First-principles data

low-density non-crystalline InGaZnO4 (mass density 5.53 g/cm³), O atom (neighbours Ga at 1.82 Å (which has 4 O), In at 2.16 Å (6 O), In at 2.28 Å (4 O); 2.71 Å from the defect) at interstitial H (charge -1; as H on metal; nearest metals In at 1.7 Å, Ga at 2.9 Å, In at 2.9 Å, Ga at 3.4 Å and Ga at 3.5 Å) by LAK ΔSCF on r²SCAN geometries (remark: not checked against measurements; a learned potential made the glass; usually not the lowest form at this charge; includes a lasting rearrangement of the glass; without the cell's charged background, about 0.2 eV higher per unit of positive charge) → core-electron binding energy shift ΔCEBE of O 1s from the O mean in the defect-free film -0.60 eV